Simulation summary

compound, case, method, remark, core-electron binding energy shift ΔCEBE of Zn 2p from the Zn mean in the defect-free film [eV]
amorphous Ga-Zn oxide (Ga:Zn = 1:5), "Zn atom (neighbours O at 1.95, 1.96, 2.06, 2.12 and 2.31 Å; nearest metal Zn at 2.87 Å), defect-free, quenched sample 2", HSE06 ΔSCF on r²SCAN geometries, not checked against measurements; a learned potential made the glass, -0.10
a-In–Ga–Zn–O with cation ratio In:Ga:Zn = 1:1:4, "Zn atom (neighbours O at 1.97, 2.04, 2.05, 2.13 and 2.36 Å; nearest metal Zn at 2.69 Å), defect-free, quenched sample 4", LAK ΔSCF on r²SCAN geometries, not checked against measurements; a learned potential made the glass, 0.47